Computed values

Crystal	Symmetry	Theory	Heat of formation [eV atom⁻¹]
tetragonal CuIn3Sr	I4mm	r²SCAN	-0.4